Calculated properties

rev-vdW-DF2 gives WCl5 adsorbed on bare Cu(100) (coverage 0.99 per nm², intact) a shortest bond length between an W atom of the adsorbate and an Cu atom of the surface of 2.78 angstrom.